crystal	space group	theory	result
tetragonal PdHf4H2	#139	PBEsol	computed energy gap 0.00 eV
scheelite-type lead molybdate	-	rev-vdW-DF2	magnetic moment per atom 0.00 Bohr magnetons per atom
monoclinic In2Ca3N4	#15	r2SCAN, of the electrons alone, at long wavelengths	refractive index (RI) 2.543; birefringence magnitude 0.123
LaPS4	P42/mnm	r2SCAN+rVV10	magnetic moment per atom 0.00 Bohr magnetons per atom